Calculated properties

orthorhombic PdCo3 (space group No. 44), without spin polarization / DFT (PBE) (remark: doubtful) / electronic DOS in a window of about ±0.4 eV centered on the Fermi energy 2.532 states/eV per atom
monoclinic WHfSe4 (space group No. 7) / DFT (PBEsol) / electronic DOS in a window of about ±0.4 eV centered on the Fermi energy 0.502 states/eV per atom
monoclinic LuSbP (space group No. 5) / rSCAN / electronic DOS in a window of about ±0.4 eV centered on the Fermi energy 0.210 states/eV per atom
rhombohedral GeSi6C6Sn (space group No. 160), uniaxial ε_[11-20] = +2%, ε⊥ = 0 / GFN1-xTB (tight binding) / electronic DOS in a window of about ±0.4 eV centered on the Fermi energy 0.078 states/eV per atom
monoclinic In2Mg5 (space group No. 12), ε_biax = +2% in the (100) plane / DFT (PBE) / electronic DOS in a window of about ±0.4 eV centered on the Fermi energy 0.362 states/eV per atom
monoclinic NiCo2Ru2Si10 (space group No. 8) / DFT (PBEsol) / electronic DOS in a window of about ±0.4 eV centered on the Fermi energy 0.348 states/eV per atom
trigonal Al2Ta3Ti3C4 (space group No. 156), ε_biax = -1% in the (10-10) plane / DFT (PBEsol) / electronic DOS in a window of about ±0.4 eV centered on the Fermi energy 0.298 states/eV per atom / energy difference ΔE with respect to the unstrained lattice 3.328 meV per atom / average of the two in-plane principal stresses (tension taken as positive) -4.447 GPa
filled skutterudite Fe4LaP12, uniaxial [111] strain of -1.6% / DFT (PBE) / electronic DOS in a window of about ±0.4 eV centered on the Fermi energy 0.305 states/eV per atom / energy difference ΔE with respect to the unstrained lattice 3.227 meV per atom / uniaxial stress (tension positive) -4.532 GPa